{"compound": "TiNb5", "space_group": "Cmmm", "system": "at 2.5 GPa", "method": "HSE03", "mean atomic volume [A^3/atom]": 17}
{"compound": "cubic Zn2Si", "space_group": "Fm-3m", "system": "biaxially strained by -2% in the (001) plane", "method": "r2SCAN+D4", "mean atomic volume [A^3/atom]": 16}
{"compound": "β-MgAgSb", "space_group": "P4/nmm", "system": "+1.5% biaxial strain in the (100) plane", "method": "SCAN", "density of states N(E) averaged over approximately EF ± 0.2 eV [states/eV per atom]": 0.122, "total energy per atom referenced to zero strain [meV per atom]": 3.281, "average in-plane normal stress (+ tensile, − compressive) [GPa]": 1.618}
{"compound": "triclinic Cs3RbAs4H4", "space_group": "P1", "method": "r2SCAN", "mean atomic volume [A^3/atom]": 29}
{"compound": "hexagonal YZnGa", "space_group": "P6_3mc", "method": "PBEsol", "density of states N(E) averaged over approximately EF ± 0.2 eV [states/eV per atom]": 0.177, "Hill shear modulus [GPa]": 65.60, "VRH-averaged elastic modulus E [GPa]": 155.8, "C11 [GPa]": 175.7, "C12 [GPa]": 49.01, "C13 [GPa]": 45.15}
{"compound": "orthorhombic GaAlIn2SbAs3", "space_group": "Pmm2", "method": "PET-OMAD-S (machine-learned potential)", "Hill shear modulus [GPa]": 26.91, "VRH-averaged elastic modulus E [GPa]": 69.46, "Poisson's ratio νH in the Hill approximation": 0.291, "hardness (Vickers, empirical estimate) [GPa]": 4.063, "polycrystalline longitudinal sound velocity [km/s]": 4.186, "transverse elastic wave velocity in the polycrystal [km/s]": 2.273}
{"compound": "hexagonal SrMg3Cu2", "space_group": "P6/mmm", "method": "PBEsol", "lowest zone-center optical phonon frequency (negative if imaginary) [cm^-1]": 75.96}
{"compound": "ε-Bi2O3", "space_group": "Pccn", "system": "biaxially strained by -1.5% in the (100) plane", "method": "r2SCAN", "lowest zone-center optical phonon frequency (negative if imaginary) [cm^-1]": 30.96, "⟨ε∞⟩": 5.161, "directionally averaged long-wavelength refractive index": 2.272, "measured": "unstrained Bi2O3 (P21/c): refractive index 2.45 (at 589 nm)"}
{"compound": "monoclinic Sr4Se2BrCl3", "space_group": "Cm", "method": "r2SCAN+SOC", "ΔHf [eV atom⁻¹]": -2.6}
{"compound": "rhombohedral CdHg3STe3", "space_group": "R3m", "method": "PBEsol", "lowest zone-center optical phonon frequency (negative if imaginary) [cm^-1]": 13.74}
{"compound": "orthorhombic ordered Hf0.5Zr0.5O2", "space_group": "Cmmm", "system": "biaxially strained by +1% in the (100) plane", "method": "HSE06", "calculated E_gap [eV]": 5.2}
{"compound": "tetragonal CsIn4Cl5", "space_group": "I4/m", "method": "vdW-DF3-opt2", "ΔHf [eV atom⁻¹]": -1.2}
{"compound": "K2TeBr4I2", "space_group": "I4/m", "system": "+3% biaxial strain in the (001) plane", "method": "HSE06", "calculated E_gap [eV]": 2.4}
{"compound": "WAlO4", "space_group": "C2/m", "method": "r2SCAN", "lowest zone-center optical phonon frequency (negative if imaginary) [cm^-1]": 158.0}
{"compound": "CaAuCuGe2", "space_group": "I-4m2", "method": "PBEsol", "electrical resistivity at 300 K [μΩ·cm]": 17}
{"compound": "wurtzite GaN", "space_group": "P6_3mc", "system": "shear strain of +6.75% between the [1-100] and [11-20] directions", "method": "PBEsol+D4", "lowest zone-center optical phonon frequency (negative if imaginary) [cm^-1]": 131.8}